Q: What does r2SCAN give for gallium diffusion along the coincidence-site-lattice interface between copper (111) and nitrogen-terminated TiN(111) (4:3 lattice match, 30° rotation, strains of -2.4% and -2.4% in TiN) (remark: this method missed its lab check; an idealized interface)?
A: The energy of the substitutional Ga above the most stable state of Ga there is 0.00 eV and the energy of the pair of substitutional Ga and a vacancy on Cu sites above the most stable state of Ga there is 0.14 eV.